Calculated properties

r²SCAN+rVV10 predicts that the Td-MoTe₂/ML GaTe junction has a work of separation without relaxation of 0.225 J m-2, an interface distance d of 3.643 angstrom, a WF of the contact of 4.821 eV and a vacuum-level shift ΔE_vac upon sheet adsorption of -0.063 eV.